With GGA-PBEsol, we obtain for ScTi3N4 (space group Cmmm) a lattice parameter a of 6.038 Å, a length of lattice vector b of 8.529 Å and a unit cell dimension c of 3.013 Å.
Calculations on the (11-20) surface plane of ordered Mg0.5Cd0.25Zn0.25O (space group P3m1) (6.6 Å film) with r²SCAN yield an electron affinity (EA) of 3.7 eV.
Calculations on Zr3CN2 (space group P-3m1) with SevenNet-0 (machine-learned potential) yield a bulk modulus B of 237 GPa.
Calculations on a neutral vacancy on the N sublattice (V(N)) (site 1 of 3) in AlB5N6 (space group P31m) (36-atom cell) with GGA-PBE yield a mean outward NN displacement Δr around the defect of 0.095 Å and a greatest distance moved by any host atom of 0.390 Å.
With GGA-PBE, we obtain for a neutral Mg antisite on the Co site (Mg(Co)) in Mg2CoO4 (space group Fd-3m) (28-atom cell) (remark: doubtful: the moment doesn't fit the electron count, so bands are partly filled on this k-mesh) a calculated gap between the highest occupied and lowest unoccupied levels of 0.000 eV.
With r²SCAN+rVV10, we obtain for a neutral H interstitial in NbMoN2 (space group P-6m2) (36-atom cell, from the pure elements) a defect formation enthalpy ΔH_f of 1.4 eV.
Calculations on the (001) surface plane of Co (space group Fm-3m) (7.0 Å film) with PW91 yield a density of states within about 0.2 eV of the Fermi energy of 1.214 states/eV per atom, a spin polarization near E_F of -74.65 % and a highest spin moment of any atom of 1.840 Bohr magnetons.
With GGA-PBEsol, we obtain for a N-on-O substitution (N(O)) in HgPbO3 (space group R-3c) (16.7% N) a lattice parameter a of 5.883 Å, a unit cell dimension c of 14.54 Å, a ⟨d⟩ from the doped site to its 3 NNs of 2.240 Å and an atomic volume change ΔΩ/Ω_0 of 1.154 %.